{"compound": "pristine cobalt (0001) substrate", "system": "surface Co atom (bonded to 9 Co, and to Al of the adsorbate; 0.2 Å below the adsorbate-free surface's top heavy atom) beside intact adsorbed AlCl3, θ = 1.19 nm⁻²", "method": "PBEsol ΔSCF on r²SCAN+rVV10 geometries", "remark": "its lab check passed, but had no case like this; its calibration, in a metal, may not carry over; at best metastable, as a reacted form is lower; about the mean of a spin-split line", "Co 2p3/2 binding energy (referenced to the Fermi level, calibrated to one measured line) [eV]": 778.22}